Calculated properties

Formula & Case & Functional & Remark & Fermi level, counted upwards from the conduction band minimum, at which the ion takes two electrons and parts into a neutral O vacancy and a distant ion (charge +1) [eV] \\
\hline
Cl on O's site in amorphous InGaZnO4 of low density (4.75 g/cm³) & at an O site originally bonded to Ga at 1.88 Å, Zn at 2.01 Å, In at 2.26 Å, In at 2.45 Å & DFT (r2SCAN) & a learned potential made the glass; not checked against measurements; one site in one model & 0.03 \\